Calculated properties

transition-state theory on RPBE//r²SCAN+rVV10 predicts that the ligand transfer O* + SF4 → O-SF3* + F*, which hands F to a top Si atom (originally bonded to 4 O) on amorphous SiO2 with a free OH coverage of 1.4 per nm² (1.45 nm² cell) (remark: not checked against measurements; one patch of a glass that a learned potential made; the site is in a strained three-membered ring; the surface is metastable, as it has a lower form) has a log10 of the pseudo-first-order rate constant in s⁻¹ per free site, from the gas at 1 Torr and 150 °C of -16.7, a log10 of the pseudo-first-order rate constant in s⁻¹ per free site, from the gas at 1 Torr and 250 °C of -13.5 and a log10 of the pseudo-first-order rate constant in s⁻¹ per free site, from the gas at 1 Torr and 350 °C of -11.2. r²SCAN on r²SCAN+rVV10 geometries gives a C atom (bonded to 3 H and N; one of 6 alike) of intact adsorbed HfCp(NMe2)3 on bare, unpassivated amorphous InGaZnO4 (coverage 0.86 per nm²) (remark: one small patch, and a learned potential made the glass) a ground-state Bader charge of C of 0.33 e, a C Bader charge (core-hole state, incl. hole charge) of -0.80 e, a gain in QTAIM electron population of the adsorbate due to the core hole (exaggerates the charge transfer) of 0.15 and a range (max − min) of C 1s shifts over like atoms in the initial-state approximation of 0.79 eV.